- reaction H2* → 2 H* on CoSi2(110): non-spin-polarized r2SCAN+rVV10//rev-vdW-DF2 in VASP (remark: the same calculation in rev-vdW-DF2 missed its lab check; these minima needn't be the lowest) forward barrier from the local minimum just before the transition state 0.190 eV, reverse barrier from the local minimum just after the transition state 0.431 eV
- the reaction Ru(CH2CHCHCH2)* + O* → Ru(CH2CHCCH2)* + OH* on Ru(10-15): non-spin-polarized r2SCAN+rVV10//rev-vdW-DF2 (remark: the same calculation in rev-vdW-DF2 missed its lab check; these minima needn't be the lowest) forward barrier from the local minimum just before the transition state 1.197 eV, reverse barrier from the local minimum just after the transition state 0.758 eV
- CH2NH(ads) → CH2N(ads) + H(ads) on IrSi(011): non-spin-polarized r2SCAN+rVV10//rev-vdW-DF2 (remark: the same calculation in rev-vdW-DF2 missed its lab check; these minima needn't be the lowest) forward barrier from the local minimum just before the transition state 0.883 eV, reverse barrier from the local minimum just after the transition state 0.745 eV
- reaction CO* → C* + O* on TiN(100): non-spin-polarized r2SCAN+rVV10//rev-vdW-DF2 (remark: the same calculation in rev-vdW-DF2 missed its lab check; these minima needn't be the lowest) forward barrier from the local minimum just before the transition state 0.899 eV, reverse barrier from the local minimum just after the transition state 0.612 eV